Calculated properties

formula	symmetry	case	method	remark	result
Al1 Ga1 Sn4 Y4	Pmmn	2/2 superlattice	PET-OMat-S (machine-learned potential)	-	Hill shear modulus 29.61 GPa; polycrystalline Young's modulus (Hill) 76.73 GPa; ν_VRH 0.296; longitudinal sound velocity v_l (polycrystalline) 4.132 km/s; v_t (polycrystal) 2.224 km/s; Debye temperature from elastic constants 250.4 K
Nb2 Ni1 Ru1	Pmma	2/2 superlattice	LDA	doubtful: it includes the strain energy of another functional's geometry	formation energy from the elements -0.15 eV/atom
HfNiAuAl	P-3m1	-	r²SCAN	-	DOS within ~0.4 eV of E_F 0.418 states/eV per atom
iron(II) chloride	-	ultrathin sheet, 180°-twisted bilayer, Cl-on-Cl stacking	r²SCAN	-	net magnetization 1.33 Bohr magnetons per atom
CsAuSe	Cmcm	-	PET-OMAD-S (machine-learned potential)	-	formation energy from the elements -0.71 eV/atom
Al1 K1 Sb1	C2/m	-	SG4	doubtful: it includes the strain energy of another functional's geometry	formation energy from the elements -0.22 eV/atom
Y6PdPtZn4	Pmmm	2 + 2 superlattice	PBEsol	-	volume per atom 21.3 A^3/atom
gallium(II) selenide	-	ultrathin sheet	HSE06+D3	-	a 3.772 angstrom; mean nearest-neighbour distance 2.454 angstrom; height difference Δz between the highest and lowest atoms 4.746 angstrom
GaAlSeS	-	sheet, two layers, parallel, Se over S	LDA	doubtful	EA 3.64 eV
PdAuSn8	C222	1 + 1 superlattice	SCAN	-	formation energy from the elements -0.13 eV/atom
α-NbPd3	-	-	PBEsol	-	DOS within ~0.4 eV of E_F 0.499 states/eV per atom
Ag1 As1 Ga3 P1 Se2	Pmm2	1/1 superlattice	r²SCAN	-	formation energy from the elements -0.49 eV/atom